Calculated properties

TiSiO4 (space group F-43m, #216) was studied in DFT-PBEsol, where its formation energy from the elements equals -2.93 eV per atom.

Ca4Te3Se (space group Pm-3m) was studied in PBEsol+D3(BJ), where its formation energy from the elements equals -1.84 eV per atom.

Within SevenNet-l3i5 (machine-learned potential), Ba2CaHf2ZrO9 (space group Amm2, #38) is found to have a formation energy from the elements of -3.29 eV per atom.

PbSO3 (space group P21/m) was studied in LAK (remark: doubtful: it includes the strain energy of another functional's geometry), where its formation energy from the elements equals -1.59 eV per atom. Experiment gives PbSO3 (phase not stated) a formation enthalpy of -669.9 kJ/mol (298 K).

Within MACE-MPA-0 (machine-learned potential), ordered GeTe0.25S0.75 (space group Pm-3m, #221) is found to have a formation energy from the elements of -0.12 eV per atom.

Within MACE-MPA-0 (machine-learned potential), CuGaS2 (space group P3m1, #156) is found to have a formation energy from the elements of -0.51 eV per atom.

Within DFT-PBE, CoPtNi (space group P4/nmm, #129) (remark: doubtful: it includes the strain energy of another functional's geometry) is found to have a formation energy from the elements of -0.02 eV per atom.

Within DFT-PBE, LiBGeO4 (space group I-4, #82) (remark: doubtful: it includes the strain energy of another functional's geometry) is found to have a formation energy from the elements of -2.03 eV per atom.

Within DFT (LDA), Mn2FeNi (space group P4/mmm, #123) is found to have a formation energy from the elements of 0.16 eV per atom.

Within DFT-PBE, Y4Al2SnPbSi4 (space group P-1) (remark: doubtful: it includes the strain energy of another functional's geometry) is found to have a formation energy from the elements of -0.49 eV per atom.

CaZn2Sb2 (space group P-3m1, #164) was studied in DFT-PBE (remark: doubtful: it includes the strain energy of another functional's geometry), where its formation energy from the elements equals -0.40 eV per atom.

Within DFT-PBE, ordered AlP0.6Sb0.4 (space group I-4m2, #119) (remark: doubtful: it includes the strain energy of another functional's geometry) is found to have a formation energy from the elements of -0.41 eV per atom.

ordered In0.5Ga0.5S0.5Se0.5 (space group P3m1, #156) was studied in r²SCAN+D3(BJ) (remark: doubtful: it includes the strain energy of another functional's geometry), where its formation energy from the elements equals -0.70 eV per atom.

Within DFT (LDA), MgCd2Se2S (space group P21, #4) is found to have a formation energy from the elements of -0.84 eV per atom.

ordered InSe0.5S0.5 (space group Pmn21, #31) was studied in optB86b-vdW (remark: doubtful: it includes the strain energy of another functional's geometry), where its formation energy from the elements equals -0.54 eV per atom.

ordered CdS0.125Se0.125Te0.75 (space group Pmm2, #25) was studied in DFT (r2SCAN), where its formation energy from the elements equals -0.60 eV per atom.